According to r2SCAN+SOC, the (110) surface of TiW3 in Fm-3m (4.4 Å film) (remark: doubtful: it includes the strain energy of another functional's geometry) has a specific surface energy of 3.1 J/m^2.